[r2SCAN meta-GGA] La4PdTe4 (space group P-43m), no spin: V/N = 32.1 Å³/atom
[r2SCAN+U] manganese metasilicate (space group #14): B0 = 83 GPa; vs experiment: bulk modulus 102 GPa (clinopyroxene P21/c)
[r2SCAN meta-GGA] Si19As4 (space group #156), (01-12) surface: surface energy per unit area = 1.26 J m⁻²
[r2SCAN meta-GGA] 2H-AuAlO2: V/N = 11.1 Å³/atom
[r2SCAN meta-GGA] Sc3TeS (space group #11): calculated Eg = 0.00 eV
[r2SCAN meta-GGA] LiCu2Sn (space group #194): crystallographic density Dx = 7.00 g/cm3, energy relative to competing phases = 15 meV atom⁻¹, cohesive energy (E_coh) = 3.34 eV per atom, density of states at the Fermi energy = 0.21 per eV per atom
[r2SCAN+rVV10] K2Ba6Cd7Sn9Ge30 (space group #146): B0 = 51 GPa
[r2SCAN meta-GGA] sodium tantalate (space group #167), (11-26) surface: surface energy per unit area = 1.26 J m⁻²
[r2SCAN meta-GGA] ScHf2Ta4Nb8 (space group I4/m): V/N = 18.8 Å³/atom
[r2SCAN meta-GGA] Mg5Ga3 (space group #140), (411) surface: vacuum work function = 3.70 eV
[r2SCAN meta-GGA] Mg2SiB2 (space group P-6m2): ratio of the second-largest to the largest principal plasma energy = 1, α_sol (flat surface) = 31 %, visible light transmittance of a film 10 nm thick = 38 %, −ε1/ε2 at 633 nm = 1.60, optical reflectance for 633 nm light = 74 %, polarization-dependent reflectance difference (633 nm) = 32 points
[DFT (PBEsol)] CoBe8Ga (space group #160): magnetic moment per atom = 0.00 μ_B/atom
[r2SCAN meta-GGA] TiCrRe2 (space group #225): crystallographic density Dx = 14.07 g/cm3, energy relative to competing phases = 132 meV atom⁻¹, cohesive energy (E_coh) = 5.99 eV per atom, density of states at the Fermi energy = 0.47 per eV per atom
[r2SCAN meta-GGA] BeAlSiO3N (space group #176): heat of formation = -2.64 eV per atom
[HSE06 hybrid DFT] BaEr2PtO5 (space group #62) (remark: 4f levels left out): calculated Eg = 4.09 eV
[r2SCAN meta-GGA] ordered Ca3Al2Sb3.75As0.25 (space group #6): V/N = 29.1 Å³/atom
[r2SCAN meta-GGA] DyMnB4 (space group #55): crystallographic density Dx = 7.46 g/cm3, energy relative to competing phases = -65 meV atom⁻¹, density of states at the Fermi energy = 0.25 per eV per atom
[r2SCAN meta-GGA] Hf4CoSi (space group #124): crystallographic density Dx = 12.16 g/cm3, energy relative to competing phases = 83 meV atom⁻¹, cohesive energy (E_coh) = 6.26 eV per atom, density of states at the Fermi energy = 0.97 per eV per atom
[HSE06 hybrid DFT] Ti3O3N2 (space group Cmcm): calculated Eg = 2.73 eV
[Boltzmann equation in r2SCAN+rVV10] γ-FeO(OH) (space group Cmc21), temperature: 300 (remark: without scattering by spins): Tr(κL)/3 at 300 K from DFT (r2SCAN) and the Boltzmann transport equation = 12.68 W/mK, smallest principal value of the lattice thermal conductivity tensor at 300 K from r²SCAN with van der Waals interactions = 5.49 W/mK, κL anisotropy (max/min) at 300 K from the r²SCAN phonon BTE = 3.21; vs experiment: FeO(OH) (goethite, Pnma): thermal conductivity 2.91 W/(m K) (polycrystal, 298 K)
[r2SCAN meta-GGA] Sr2Bi2CuTi3O12 (space group #5), (101) surface: ionization energy = 5.70 eV
[r2SCAN meta-GGA] CuRhTe2 (space group #164): V/N = 20.6 Å³/atom
[r2SCAN+rVV10] RbTlGa2Te3 (space group C2/m): heat of formation = -0.61 eV per atom
[rev-vdW-DF2] SrWON2 (space group #33): magnetic moment per atom = 0.00 μ_B/atom